Calculated properties

arsenic–selenium neutral-atom pair in isolation, collision treated classically, repulsive wall only, lowest state found, as a function of relative translational energy by scalar-relativistic PBE0 (remark: not checked against measurements) -> momentum transfer cross-section σmt at a collision energy of 100 eV 4.06 Å², momentum transfer cross-section σmt at a collision energy of 300 eV 2.50 Å², momentum transfer cross-section σmt at a collision energy of 1000 eV 1.39 Å², momentum transfer cross-section σmt at a collision energy of 3000 eV 0.723 Å²
decomposition of adsorbed cyclo[C(CH3)(SiI)CHCHCHCH] to adsorbed cyclo[C(CH3)(Si)CHCHCHCH] and adsorbed I on Si-terminated PtSi(011) (cell axes b < a < c) by RPBE//rev-vdW-DF2 (remark: not checked against measurements) -> energy change of the surface reaction, each species adsorbed on its own -0.65 eV